| Compound | Symmetry | System | Method | Formation energy [eV] |
|---|---|---|---|---|
| CaRh2 | Fd-3m | neutral Ca vacancy, 24-atom cell, Ca-rich | PET-OMat-S (machine-learned potential) | 3.30 |
| triclinic Ga$_5$Al$_2$As$_5$Sb$_2$ | P1 | neutral As$_{\mathrm{i}}$, pure-element reservoirs, 28-atom supercell | r²SCAN | 3.06 |